1. TlTiTaO5 (space group No. 62): HSE theoretical E_g 4.1 eV